DFT results

ScHfAu$_{2}$N in P3m1 by r²SCAN -> net magnetic moment 0.00 μB per atom
GdAg24AlRh6F48 in P-1 by r2SCANh (remark: the magnetic order is undecided) -> net magnetic moment 0.09 μB per atom
Mn$_{4}$GeAs$_{3}$ in Pm$\bar{3}$m by r²SCAN -> net magnetic moment 1.89 μB per atom
ordered NiGe$_{0.75}$Si$_{0.25}$ in P2$_{1}$/m by r2SCAN+rVV10 -> net magnetic moment 0.00 μB per atom
ZnInF3 in Pm-3m by r²SCAN -> net magnetic moment 0.00 μB per atom
Hf$_{7}$SnV$_{8}$W$_{4}$O$_{48}$ in P1 by r²SCAN -> net magnetic moment 0.00 μB per atom
RbY$_{3}$(CN$_{2}$)$_{5}$ in C2/c by r²SCAN -> net magnetic moment 0.00 μB per atom
Mg$_{3}$CrN$_{4}$ in P$\bar{4}$3m by r2SCAN+rVV10 -> net magnetic moment 0.00 μB per atom
TlGaO2 in R-3m by r²SCAN -> net magnetic moment 0.00 μB per atom
NiZr$_{3}$Te$_{6}$ in P$\bar{3}$1m by r²SCAN -> net magnetic moment 0.07 μB per atom
MgZnAl$_{4}$O$_{8}$ in R$\bar{3}$m by r²SCAN -> net magnetic moment 0.00 μB per atom
Y$_{7}$Cr$_{8}$O$_{24}$ in Cm by r²SCAN -> net magnetic moment 0.00 μB per atom
Cu$_{3}$PS$_{4}$ in Pmn2$_{1}$ by HSE -> net magnetic moment 0.00 μB per atom
NaSr$_{7}$Zn$_{8}$O$_{16}$ in Cm by r²SCAN (remark: the magnetic order is undecided) -> net magnetic moment 0.02 μB per atom
KNaLi$_{4}$Sb$_{2}$ in R$\bar{3}$m by r2SCAN+rVV10 -> net magnetic moment 0.00 μB per atom
BiAs$_{3}$O$_{6}$ in P$\bar{3}$ by r2SCAN+rVV10 -> net magnetic moment 0.00 μB per atom
LiMgRhSi in F$\bar{4}$3m by r²SCAN -> net magnetic moment 0.00 μB per atom
CsNaPdTe$_{2}$ in Imm2 by r2SCAN+rVV10 -> net magnetic moment 0.00 μB per atom
ZnAl$_{2}$GeAs$_{4}$ in I$\bar{4}$2m by r²SCAN -> net magnetic moment 0.00 μB per atom
Ni9CdInSnN3 in R3m by r²SCAN -> net magnetic moment 0.00 μB per atom
La15MoO16Se4S8 in Pmm2 by r²SCAN -> net magnetic moment 0.00 μB per atom
Mg$_{8}$Mo$_{16}$O$_{31}$N in P1 by r2SCAN+U -> net magnetic moment 0.02 μB per atom
SnVO$_{2}$ in R$\bar{3}$m by r²SCAN (remark: the magnetic order is undecided) -> net magnetic moment 0.00 μB per atom
Tm$_{2}$GeO$_{5}$ in C2/c by HSE (remark: 4f moments left out) -> net magnetic moment 0.00 μB per atom
Cs$_{2}$ZnHfS$_{4}$ in Fddd by r2SCAN+rVV10 -> net magnetic moment 0.00 μB per atom
alpha-PbO2-type GeO2 in Pbcn by SCAN -> net magnetic moment 0.00 μB per atom
Fe2TcIn in I4/mmm by r²SCAN (remark: the magnetic order is undecided) -> net magnetic moment 1.11 μB per atom
Zr$_{16}$Co$_{2}$As$_{17}$ in P$\bar{3}$m1 by r²SCAN (remark: the magnetic order is undecided) -> net magnetic moment 0.00 μB per atom
NdPa$_{2}$O$_{6}$ in P$\bar{3}$m1 by r²SCAN (remark: 4f moments left out) -> net magnetic moment 0.00 μB per atom
Cd$_{2}$Al$_{4}$Cr$_{6}$Te$_{15}$ in P31m by r2SCAN+rVV10 (remark: the magnetic order is undecided) -> net magnetic moment 0.81 μB per atom
LaCeNiCu$_{2}$ in Cmcm by GGA-PBEsol (remark: the magnetic order is undecided) -> net magnetic moment 0.03 μB per atom
ReIrAl$_{3}$ in P4/mmm by r²SCAN (remark: the magnetic order is undecided) -> net magnetic moment 0.09 μB per atom